We ran optPBE-vdW on lithium orthoantimonate in C2/m (remark: without LO-TO splitting) and found that its highest optical phonon frequency at Γ is 662 1/cm. We ran MACE-MPA-0 (machine-learned potential) on Fe4Ni3Pt2 in Imm2 (remark: without LO-TO splitting) and found that its highest optical phonon frequency at Γ is 245 1/cm. When EuMg5 in P6/mmm is calculated with HSE12s (remark: without LO-TO splitting), the highest optical phonon frequency at Γ is 280 1/cm. We ran PET-MAD-S 1.6+D3(BJ) (machine-learned potential) on Sn3S2Se4 in P3m1 (remark: without LO-TO splitting) and found that its highest optical phonon frequency at Γ is 328 1/cm. When ordered Mg0.2Zn0.8S0.4Se0.6 in R3m is calculated with PET-OMat-S (machine-learned potential) (remark: without LO-TO splitting), the highest optical phonon frequency at Γ is 340 1/cm. When Ta2Mn in I4/mmm is calculated with GGA-PBEsol (remark: without LO-TO splitting), the highest optical phonon frequency at Γ is 260 1/cm. When Sb3N5 in C2/c is calculated with PET-MAD-S 1.6 (machine-learned potential) (remark: without LO-TO splitting), the highest optical phonon frequency at Γ is 1113 1/cm. We ran SevenNet-0 (machine-learned potential) on Y2Cu2Ga in Cmmm (remark: without LO-TO splitting) and found that its highest optical phonon frequency at Γ is 203 1/cm. We ran GGA-PBEsol on AuCuSb in F-43m (remark: without LO-TO splitting) and found that its highest optical phonon frequency at Γ is 155 1/cm. When Ba2TeSe2 in I4/mmm is calculated with SG4 (remark: without LO-TO splitting), the highest optical phonon frequency at Γ is 170 1/cm. When ordered SnTe0.25S1.75 in P3m1 ((0001)-plane biaxial strain: +3%) is calculated with rVV10 (remark: without LO-TO splitting), the highest optical phonon frequency at Γ is 275 1/cm. When uranium dialuminide in Fd-3m (uniaxial strain ∥ [001]: +2.4%) is calculated with PET-OMat-S (machine-learned potential) (remark: without LO-TO splitting), the highest optical phonon frequency at Γ is 413 1/cm.